compound & space group & case & method & remark & result \\
\hline
gas-phase bond fission of CHF$_{2}$CF$_{2}$CH$_{2}$F yielding CHF$_{2}$CF$_{2}$CHF + H & - & parent molecule: 1,1,2,2,3-pentafluoropropane & ωB97M-V//ωB97X-D3(BJ) & not checked against measurements & bond dissociation energy at 0 K 4.27 eV \\
gaseous Ti(allyl)Cl3 & - & name: (allyl)trichlorotitanium & r2SCAN-D4//ωB97X-D3(BJ) & not checked against measurements & vertical ionization energy 8.88 eV; adiabatic ionization energy (the cation is rearranged) 8.92 eV; vertical electron affinity 1.75 eV; adiabatic electron affinity 2.20 eV; anion vertical detachment energy 2.49 eV \\
clean Si(001)-2×1 & - & band of the As-H stretch of AsH2 bonded to Ge (the lower in wavenumber of 2 such; one mode per cell) at the reacting site after the step AsH3(g) → AsH2* + H* (at neighbouring atoms of two dimers in one row (bare Ge and bare Ge)), 2.4 nm² cell & PBEsol & not checked against measurements; the product may have lower forms; rough, from few k-points & infrared intensity (per cell, summed over both in-plane directions) 3.2 km/mol \\
tetragonal (P42/nmc) ZrO2 with Ga on 6.25% of the cation sites and compensating vacancies on 1.56% of the O sites & - & clamped to the polar phase's (001) plane at -3% biaxial strain, in its own lowest orientation, one quasi-random Zr30Ga2O63 cell & r2SCAN+rVV10 & - & mean Born effective charge of Ga 3.33 e; mean Born effective charge of Zr 5.39 e; mean Born effective charge of O -2.67 e \\
Si$_{40}$C$_{44}$H$_{60}$ model of a-SiC:H at 42 at% H & - & reaction Si-H + HF → Si-F + H2 of one molecule with one Si-H bond, at one 1.5 Å bond picked for a low product, with the attacked Si bonded to 1 H and 3 C, and the leaving H to 1 Si, with the molecule beside it, before it reacts & r2SCAN+rVV10 & the glass is a bond-switching model & Bader charge of the attacked Si 2.72 e; Bader charge of the leaving H -0.68 e; Bader charge of the molecule's F -0.78 e; Bader charge of the transferred H 0.71 e \\
bare β-Si3N4(0001) & - & Cl atom (bonded to Si of the surface) of reacted HCl (split into Cl (on Si) and H (on N)), coverage 0.67 per nm² & HSE06 ΔSCF on r2SCAN+rVV10 geometries & not checked against measurements; the surface is metastable, as it has a lower form; other products may be lower & core-level Cl 2p3/2 binding-energy shift (relative to Cl bonded to H in gaseous HCl) -2.49 eV \\
organosilicate glass (SiCOH) with CH2 as a quarter of its bridges (modelled as Si32C16O48H32) & - & one Kr atom, at one cell's bottleneck, in a ring of 11 Si, 3 C and 8 O atoms, centred 0.95 Å from the nearest atom of the undisturbed glass, closest contact Kr to H 2.43 Å & PBE0-D3(BJ) on r2SCAN+rVV10 geometries & not checked against measurements; the glass is a bond-switching model & barrier to permeation (highest point of the easiest path through the glass, relative to the free gas) 1.61 eV; barrier to diffusion (highest point of the easiest path through the glass, relative to the lowest site) 1.93 eV \\
a-In–Ga–Zn–O with cation ratio In:Ga:Zn = 2:2:1 & - & O atom (neighbours Ga at 1.91 Å (which has 4 O), Zn at 2.02 Å (4 O), Zn at 2.05 Å (4 O), In at 2.15 Å (5 O)), melt-quench model no. 8, without defects & HSE06 ΔSCF on r2SCAN geometries & not checked against measurements; a learned potential made the glass & core-level O 1s binding-energy shift (relative to its element's mean in the defect-free film) 0.83 eV \\
transition state for diffusion of F into the Si-terminated tetragonal MoSi2(112) surface & - & 1.2 F/nm², most stable surface site ↔ most stable subsurface site within the top 2.15 Å & rev-vdW-DF2 & the saddle leads to a state with a displaced host atom & height of F above the clean surface's top atoms -1.41 Å; distance from F to the nearest Si 1.83 Å; distance from F to the nearest Mo 2.23 Å; Bader charge of F -0.89 e \\
Pt & Fm$\bar{3}$m & $\mathrm{Cl_{i}}$ migration, highest saddle point along the three-dimensional migration path, Cl with 6 Pt in its first coordination shell & r2SCAN & run without spin, though r2SCAN would give the crystal moments & vibrational energy ħω of Cl in the fixed host (lower of two modes across the path) 46 meV; vibrational energy ħω of Cl in the fixed host (higher of two modes across the path) 46 meV \\
3-layer stack of GaSe in AbbA BccB AbbA stacking & - & stacking notation starts at the bottom, capitals mark anions & rev-vdW-DF2 with spin-orbit coupling & not checked against measurements & mean electrostatic potential at layer 2's atoms minus layer 1's (from the bottom) -15.1 mV; mean electrostatic potential at layer 3's atoms minus layer 2's (from the bottom) 15.1 mV \\
reaction AlCpCl2* → AlCpCl* + Cl* on Al/Sc-terminated Al3Sc(111) & - & - & r2SCAN+rVV10//rev-vdW-DF2 & the same calculation in rev-vdW-DF2 missed its lab check & activation barrier from the adsorbed reactant 0.19 eV; energy of the transition state relative to the gas-phase reactant -1.67 eV \\